We ran DFT-r2SCAN on Fe_Ru (site 5 of 7) in Ru₇Co₅ (P3m1) (14.3% Fe) (remark: not the ground state) and found that its DOS within ~0.4 eV of E_F is 1.000 states/eV per atom, its electron spin polarization in an energy window around E_F is -19.59 %, its total spin magnetic moment of the cell is 11.45 Bohr magnetons and its maximum spin magnetic moment on a single atom is 2.959 Bohr magnetons. We ran DFT-PBEsol on Zr3SnTe8 (P63mc) and found that its DOS within ~0.4 eV of E_F is 0.433 states/eV per atom. When CoPt₄Ni₃Si₄ (Pm) is calculated with DFT-PBEsol, the DOS within ~0.4 eV of E_F is 0.304 states/eV per atom. We ran DFT-r2SCAN on Cd substituting for Pd (site 4 of 4) in Pt2Pd9Cu (P4/mmm) (5.56% Cd) and found that its DOS within ~0.4 eV of E_F is 1.298 states/eV per atom. When Pb_Ga in Au₃Ag₃Ga (P6₃/m) (1 in 4) is calculated with r2SCAN+SOC, the DOS within ~0.4 eV of E_F is 0.283 states/eV per atom. When S_Te (site 3 of 4) in Nb₂MoSe₂Te₄ (P3m1) (1 in 16) is calculated with DFT-HSE06 (remark: doubtful: the cells may differ in a second way, such as a distortion that only some of them made, so their differences needn't come from the stated change), the DOS within ~0.4 eV of E_F is 0.442 states/eV per atom. When Hf substituting for Nb in Ti3Ta4NbC4 (P3m1) (1 in 4) is calculated with r2SCAN+SOC, the DOS within ~0.4 eV of E_F is 0.617 states/eV per atom. When Ca₂In₈Ga (P4/mmm) is calculated with DFT-PBEsol (remark: doubtful: it relaxed to a cell whose proportions differ from the given one's by over 8%), the DOS within ~0.4 eV of E_F is 0.456 states/eV per atom. When Sc₅SiSe₄ (I4/m) is calculated with OFR2, the DOS within ~0.4 eV of E_F is 0.496 states/eV per atom. When Re_Pt (10-fold site) in Pt₃Ge₂ (Cmcm) (5.56% Re) is calculated with DFT-r2SCAN, the DOS within ~0.4 eV of E_F is 0.408 states/eV per atom. We ran DFT-PBEsol on S_C in PuNiC₂ (Amm2) (25% S) and found that its DOS within ~0.4 eV of E_F is 1.561 states/eV per atom, its electron spin polarization in an energy window around E_F is 83.86 %, its total spin magnetic moment of the cell is 9.955 Bohr magnetons and its maximum spin magnetic moment on a single atom is 4.303 Bohr magnetons. We ran DFT-PBEsol on TaNbN (P3̄m1) and found that its DOS within ~0.4 eV of E_F is 0.403 states/eV per atom. When La substituting for Y in Y2CuGeBi (P63/mmc) (1 in 12) is calculated with DFT-PBEsol, the DOS within ~0.4 eV of E_F is 0.281 states/eV per atom. We ran DFT-r2SCAN on Ti₅CuNi₂ (I4/mmm) (remark: doubtful: the average over energy may be far from the value at the Fermi level itself, and can even change the other way) and found that its DOS within ~0.4 eV of E_F is 1.460 states/eV per atom. When TaNbZn2 (P4mm) is calculated with DFT-HSE06, the DOS within ~0.4 eV of E_F is 0.642 states/eV per atom and the energy of mixing ΔE_mix (reference states: TaZn and NbZn, both in space group P4/nmm) is -1.871 meV per atom. When Pd6AuSn12 (R-3) is calculated with DFT-r2SCAN (remark: doubtful), the DOS within ~0.4 eV of E_F is 0.460 states/eV per atom. When Ag_Mg (next to 2 Cu, 2 La and 8 Mg) in Mg₄LaCu (P6̄2m) (1 in 24) is calculated with DFT-HSE06, the DOS within ~0.4 eV of E_F is 0.520 states/eV per atom. We ran DFT-PBEsol on Ni_Pt in Zr₃Pt₂AuAl₃ (P31m) (1 in 6) and found that its DOS within ~0.4 eV of E_F is 0.538 states/eV per atom. We ran DFT-r2SCAN on neutral v_Co in Mn₃Co (I4/mmm) (32-atom cell) and found that its DOS within ~0.4 eV of E_F is 1.146 states/eV per atom, its electron spin polarization in an energy window around E_F is -13.84 %, its total spin magnetic moment of the cell is 90.91 Bohr magnetons and its maximum spin magnetic moment on a single atom is 3.347 Bohr magnetons. We ran DFT-HSE06 on neutral v_Cr in WCr₂ (Fd3̄m) (24-atom cell) and found that its DOS within ~0.4 eV of E_F is 0.664 states/eV per atom. When Zr₃Ti₃GaBi₂ (P6̄2m) is calculated with DFT-r2SCAN, the DOS within ~0.4 eV of E_F is 0.456 states/eV per atom. We ran TPSS on MgRh₂Zn₃Si₂ (P3m1) and found that its DOS within ~0.4 eV of E_F is 0.203 states/eV per atom. We ran DFT-HSE06 on Se substituting for Te (site 2 of 2) in Y3SnTe2 (C2/c) (1 in 12) and found that its DOS within ~0.4 eV of E_F is 0.271 states/eV per atom. When Ca₄Rh₃H₁₂ (Im3̄m) is calculated with rMS-RPBEl, the DOS within ~0.4 eV of E_F is 0.140 states/eV per atom.